In8As in I4/mmm; r²SCAN; mass per unit volume: 7.09 g cm⁻³